Calculated properties

ScIn₃AlN₅ (space group R3m, No. 160) / hybrid DFT (HSE06) / computed band gap Eg: 1.48 eV